With r²SCAN, we obtain for the (111) facet of Ag4Au9 (Fm-3m) a WF of 4.86 eV.

With r²SCAN, we obtain for the (102) facet of Sc2Pt (Pnma) a WF of 3.02 eV.

Calculations on the (0001) surface of Ti9S28 (P321) with r2SCAN+rVV10 yield a WF of 5.38 eV.

With r²SCAN, we obtain for the (102) facet of AgCu2Se2 (P-421m) a WF of 5.38 eV.